Computed values

With r²SCAN+rVV10, we obtain for Ga2TeSe2 [Cc, monoclinic] (calculated at 600 K) an intragranular κ_lat along the a axis (grain size 100 nm) of 0.96 W/m-K, a b-axis lattice thermal conductivity of a single 100 nm grain of 0.76 W/m-K and a single-grain lattice thermal conductivity κl (c axis, 100 nm grain) of 1.2 W/m-K.

With DFT (r2SCAN), we obtain for kotoite-type Cd3B2O6 (calculated at 600 K) an intragranular κ_lat along the a axis (grain size 100 nm) of 1.7 W/m-K, a b-axis lattice thermal conductivity of a single 100 nm grain of 1.7 W/m-K and a single-grain lattice thermal conductivity κl (c axis, 100 nm grain) of 1.4 W/m-K.

Calculations on MoNa3O3F3 [R3, rhombohedral] (calculated at 300 K) with DFT (r2SCAN) yield an intragranular κ_lat along the a axis (grain size 100 nm) of 1.9 W/m-K, a b-axis lattice thermal conductivity of a single 100 nm grain of 1.9 W/m-K and a single-grain lattice thermal conductivity κl (c axis, 100 nm grain) of 1.5 W/m-K.

With DFT (r2SCAN), we obtain for MoAlInO6 [P42nm, tetragonal] (calculated at 300 K) an intragranular κ_lat along the a axis (grain size 100 nm) of 6.0 W/m-K, a b-axis lattice thermal conductivity of a single 100 nm grain of 6.0 W/m-K and a single-grain lattice thermal conductivity κl (c axis, 100 nm grain) of 4.2 W/m-K.